crystal	symmetry	case	method	minimum optical phonon frequency ω_min at the Γ point (imaginary modes negative) [cm^-1]
rutile tin(IV) oxide	P4_2/mnm	+3% biaxial strain in the (001) plane	PET-MAD-S 1.6 (machine-learned potential)	111.0
1T-platinum ditelluride	-	-	PBE+D3(BJ)	101.5